Calculated properties

| Compound | Symmetry | Case | observed | Method | Remark | Result |
|---|---|---|---|---|---|---|
| Al2B3P4N | R3m | - | - | HSE06 | without LO-TO splitting | maximum zone-center phonon frequency (no LO-TO splitting) 998 cm^-1 |
| Ru4RhPt | P-6m2 | - | - | GGA-PBEsol | - | basal-plane ρλ 4.847 10⁻¹⁶ Ω m²; (ρλ)_c 6.613 10⁻¹⁶ Ω m²; ν_H 0.297; polycrystalline longitudinal sound velocity 6.081 km s⁻¹; v_t (polycrystal) 3.270 km s⁻¹; elastic Debye temperature θ_D 454.7 K |
| LaIr3Rh2 | P6/mmm | - | - | GGA-PBEsol | - | cell volume per atom 17.2 Å³ per atom |
| Na4LiInO4 | C2 | - | - | GAM | - | theoretical band gap 1.10 eV |
| GaAl2PSb2 | Imm2 | - | - | PET-MAD-S 1.6 (machine-learned potential) | - | formation enthalpy -0.33 eV per atom |
| BaMgPtGe2 | I-4m2 | - | - | r2SCAN+SOC | - | formation enthalpy -0.65 eV per atom |
| chalcopyrite ZnSiP2 | I-42d | - | formation enthalpy -123.9 kJ/mol | GGA-PBEsol | - | formation enthalpy -0.32 eV per atom |
| C15 NbCr2 | - | -1.6% uniaxial strain along [001] | - | PET-OMat-S (machine-learned potential) | without LO-TO splitting | maximum zone-center phonon frequency (no LO-TO splitting) 393 cm^-1 |